DFT results

BeZnGe2Bi4 (space group I-4) by HSE -> formation energy 0.17 eV per atom
Sr2Si2As3P (space group No. 5) by HSE -> formation energy -0.72 eV per atom
Cu3AlS4 (space group I-42m) by HSE -> formation energy -0.52 eV per atom
Ga4HgZnAg2Sm2 (space group No. 21) by GGA-PBEsol -> formation energy -0.41 eV per atom
PtVHf2 (space group No. 225) by GGA-PBEsol -> formation energy -0.44 eV per atom
SrMg3O4 (space group Cmmm) by BEEF-vdW -> formation energy -2.60 eV per atom
Sb4Al4NAs7 (space group No. 160) by N12 -> formation energy 0.05 eV per atom
Cu4TiLi (space group No. 216) by LAK (remark: doubtful: it includes the strain energy of another functional's geometry) -> formation energy 0.06 eV per atom
Hg3Mg2STe4 (space group No. 160) by PET-OMat-S (machine-learned potential) -> formation energy -0.41 eV per atom
Sn2Si3Ge3 (space group Cm) by GGA-PBEsol -> formation energy 0.11 eV per atom
CsFrAt2 (space group No. 123) by r²SCAN+rVV10+SOC -> formation energy -1.48 eV per atom
YCo2BGe (space group I4mm) by HSE (remark: doubtful: it includes the strain energy of another functional's geometry) -> formation energy -0.35 eV per atom
AlY4Mg3 (space group No. 123) by GGA-PBEsol -> formation energy -0.19 eV per atom
BiSrBaI (space group No. 160) by PET-OMat-S (machine-learned potential) -> formation energy -1.31 eV per atom
WHgN2 (space group No. 194) by GGA-PBEsol -> formation energy 0.03 eV per atom
La4N2S3 (space group C2/c) by PET-OMAD-S (machine-learned potential) -> formation energy -1.78 eV per atom
KAlS2 (space group P-4m2) by GAM -> formation energy -0.77 eV per atom
Ga5P3As2 (space group No. 8) by DFT-LDA (remark: doubtful: it includes the strain energy of another functional's geometry) -> formation energy -0.35 eV per atom
SnSi6C (space group P3m1) by PET-MAD-S 1.6 (machine-learned potential) -> formation energy 0.42 eV per atom
Ag5ScSr (space group No. 119) by DFT-LDA (remark: doubtful: it includes the strain energy of another functional's geometry) -> formation energy -0.16 eV per atom
Zn2PN3 (space group No. 36) by vdW-DF-cx (remark: doubtful: it includes the strain energy of another functional's geometry) -> formation energy -0.49 eV per atom
Pd2NiNa2Se4 (space group No. 69) by HSE -> formation energy -0.75 eV per atom
Ru3NbTaTi (space group No. 99) by r²SCAN -> formation energy -0.50 eV per atom
NbHf2Se6 (space group No. 148) by vdW-DF-cx -> formation energy -1.14 eV per atom